Calculated properties

Q: What does PBEsol on HSE06 geometries give for an Au_Ge center in rutile GeO2 (P42/mnm) (charge 0, spin 1/2, about C2h symmetry, nucleus: Ge with 6 O at 1.86 to 1.91 Å, 3.47 Å from the atom with the most spin, mean of 4 alike)?
A: The ⁷³Ge quadrupolar coupling constant is 18.0 MHz and the Voronoi spin population of the atom is 0.002 electrons.